Within PBE0, TiSiC$_{2}$ (P6$_{3}$mc, no. 186) is found to have a calculated band-gap energy of 2.73 eV. trititanium aluminide (P6$_{3}$/mmc, no. 194) (-0.75% biaxial strain in the (0001) plane) was studied in PBE, where its calculated band-gap energy equals 0.00 eV. Measurements on unstrained Ti3Al (P63/mmc) find a band gap of 0 eV (metallic, no gap).